Simulation summary

Within GGA-PBEsol, Ti3Pt3Ge2Si in C2221 is found to have a hole effective mass mh* harmonically averaged over directions of 0.688 m_0.
InAlSn₂O₆ in #146 (under biaxial strain of +1% in the (0001) plane, other dimensions fixed) was studied in GGA-PBEsol, where its hole effective mass mh* harmonically averaged over directions equals 2.230 m_0, its strain energy equals 2.591 meV/atom and its average in-plane stress (tensile positive) equals 3.750 GPa.
Within LDA, hexagonal diamond Si in #194 (under biaxial strain of +1% in the (101̄0) plane, other dimensions fixed) (remark: doubtful: the gap is so narrow that the bands may be inverted) is found to have a hole effective mass mh* harmonically averaged over directions of 0.263 m_0. Experiment gives unstrained Si (diamond, Fd-3m) a hole mass of 0.5 m_e (298 K).
A sheet of MoTe2 (+1.6% uniaxial strain in its plane, at right angles to a shortest lattice vector, other dimensions held) was studied in GGA-PBEsol, where its hole effective mass mh* harmonically averaged over directions equals 0.663 m_0, its strain energy equals 2.355 meV/atom and its 2D uniaxial stress σ (positive in tension) equals 1.388 N/m.
K₂PtBr₆ in #225 (pressure: 2 GPa) was studied in LDA (remark: doubtful), where its hole effective mass mh* harmonically averaged over directions equals 0.769 m_0.
Mg4Zn3O7 in R-3m was studied in r²SCAN, where its hole effective mass mh* harmonically averaged over directions equals 1.296 m_0.
LiLaSn₂O₆ in #123 was studied in PBE+D3 (remark: doubtful), where its hole effective mass mh* harmonically averaged over directions equals 2.268 m_0.
Within PBE+D3(BJ), HfPtS4 in P2/m (+0.8% uniaxial strain along [001]) is found to have a hole effective mass mh* harmonically averaged over directions of 0.604 m_0, a strain energy of 0.294 meV/atom and a σ (uniaxial, tension positive) of 0.706 GPa.
Pb7S6Se in C2/m (+1% uniaxial strain along [001]) was studied in GGA-PBE, where its hole effective mass mh* harmonically averaged over directions equals 0.148 m_0, its strain energy equals 0.422 meV/atom and its σ (uniaxial, tension positive) equals 0.528 GPa.
ScAlBN₃ in #63 was studied in r²SCAN+rVV10 (remark: doubtful), where its hole effective mass mh* harmonically averaged over directions equals 0.527 m_0.
Hf₅SiN₈ in #82 was studied in GGA-PBEsol, where its hole effective mass mh* harmonically averaged over directions equals 1.425 m_0.
Within r²SCAN, InGa3P4 in P3m1 (on the lattice of InGa3As4) is found to have a hole effective mass mh* harmonically averaged over directions of 0.256 m_0.
Ag₂TaNbO₆ in #146 (+3.6% (0001) biaxial strain) was studied in TPSS (remark: doubtful), where its hole effective mass mh* harmonically averaged over directions equals 2.803 m_0.
Within GGA-PBEsol, Hf₃Si₃N₈ in #146 is found to have a hole effective mass mh* harmonically averaged over directions of 1.526 m_0, a Hill shear modulus of 76.36 GPa, a polycrystalline Young's modulus (Hill) of 197.8 GPa, an elastic constant C11 of 253.6 GPa and an elastic constant C12 of 116.3 GPa.
MgHf₂O₅ in #63 (pressure: 2.5 GPa) was studied in GGA-PBEsol (remark: doubtful), where its hole effective mass mh* harmonically averaged over directions equals 0.999 m_0.
Within GGA-PBE, TlO₄I in #216 (remark: doubtful) is found to have a hole effective mass mh* harmonically averaged over directions of 3.023 m_0.
Within GGA-PBE, CoZrO3 in R3c is found to have a hole effective mass mh* harmonically averaged over directions of 4.516 m_0 and a maximum site-projected spin moment of 2.404 μB.
Within GLLB-SC, h-BN in #194 (pressure: 3 GPa) (remark: doubtful) is found to have a hole effective mass mh* harmonically averaged over directions of 1.173 m_0.
HfSi₂N₄ in #160 (-3% (112̄0) biaxial strain) was studied in GGA-PBE, where its hole effective mass mh* harmonically averaged over directions equals 1.030 m_0.
Li₂InGaO₄ in #187 was studied in GGA-PBE, where its hole effective mass mh* harmonically averaged over directions equals 1.446 m_0.
Within GGA-PBEsol, HfSi5N8 in R-3m is found to have a hole effective mass mh* harmonically averaged over directions of 0.607 m_0.
Within optB88-vdW, Li2TiO3 in C2/c (-1.6% biaxial strain in the (001) plane) (remark: doubtful) is found to have a hole effective mass mh* harmonically averaged over directions of 1.285 m_0.
Within AM05, ordered HfS₁.₇₅Se₀.₂₅ in #160 is found to have a hole effective mass mh* harmonically averaged over directions of 0.483 m_0.
Within GGA-PBE, Cd₂BeSe₃ in #156 is found to have a hole effective mass mh* harmonically averaged over directions of 0.256 m_0.
Within PBE+D3, BaCaMg₄P₄ in #10 is found to have a hole effective mass mh* harmonically averaged over directions of 0.328 m_0.
columbite TiO₂ (-3% uniaxial strain parallel to [010]) was studied in r²SCAN, where its hole effective mass mh* harmonically averaged over directions equals 1.867 m_0, its strain energy equals 7.243 meV/atom and its σ (uniaxial, tension positive) equals -7.267 GPa. In experiments on unstrained TiO2 (anatase, I41/amd), the hole mass is 0.8 m_e.
BaSrTi₂O₆ in #123 was studied in RPBE (remark: doubtful), where its hole effective mass mh* harmonically averaged over directions equals 1.202 m_0.
TaNbSb₂O₁₀ in #6 was studied in vdW-DF-C09, where its hole effective mass mh* harmonically averaged over directions equals 2.582 m_0.
GeBiSbS₄ in #160 was studied in LDA (remark: doubtful: the gap is so narrow that the bands may be inverted), where its hole effective mass mh* harmonically averaged over directions equals 0.266 m_0.
Pb₃ZrTi₂O₉ in #123 was studied in GGA-PBE, where its hole effective mass mh* harmonically averaged over directions equals 0.422 m_0.
Li₅PS₄Cl₂ in #38 (-1.5% uniaxial strain parallel to [010]) was studied in r²SCAN, where its hole effective mass mh* harmonically averaged over directions equals 1.328 m_0.
NaLaZr2O6 in P4/mmm was studied in GGA-PBE (remark: doubtful), where its hole effective mass mh* harmonically averaged over directions equals 1.723 m_0.